{"formula": "amorphous Ga-Zn oxide (Ga:Zn = 1:2)", "case": "metal atom (of those within 4 Å) whose 1s level changes most at interstitial H (charge +1)", "xc": "r2SCAN ΔSCF", "remark": "not checked against measurements; a learned potential made the glass; most sites include a lasting rearrangement of the glass", "intersite spread in the chemical shift of the Ga 2p photoelectron binding energy (1σ, restricted to the 10 sites where that atom is Ga) [eV]": 0.25}
{"formula": "non-crystalline Ga₂O₃", "case": "nearest metal to an H on metal at an O vacancy holding one H (charge +1)", "xc": "HSE06 ΔSCF on r2SCAN geometries", "remark": "not checked against measurements; a learned potential made the glass; some sites include a lasting rearrangement of the glass", "intersite spread in the chemical shift of the Ga 2p photoelectron binding energy (1σ, restricted to the 24 sites where that atom is Ga) [eV]": 0.23}
{"formula": "amorphous InGaZnO_x (In/Ga/Zn molar ratio 3/2/1)", "case": "nearest metal to an H on metal at an O vacancy holding two H (charge +2)", "xc": "r2SCAN ΔSCF", "remark": "not checked against measurements; a learned potential made the glass", "intersite spread in the chemical shift of the Ga 2p photoelectron binding energy (1σ, restricted to the 4 sites where that atom is Ga) [eV]": 0.10}